[DFT (r2SCAN)] amorphous InGaZnO4, O atom (bonded to 1 Ga and 2 Zn; 3.93 Å from the defect) at interstitial H (charge -1; as H on metal; nearest metals Zn at 1.7 Å, Zn at 1.7 Å, Ga at 2.8 Å, Zn at 3.4 Å and Ga at 3.5 Å) (remark: such values missed their lab check; a learned potential made the glass; usually not the lowest form at this charge; includes a lasting rearrangement of the glass): ¹⁷O C_Q = 4.47 MHz, electric-field-gradient (EFG) asymmetry η = 0.44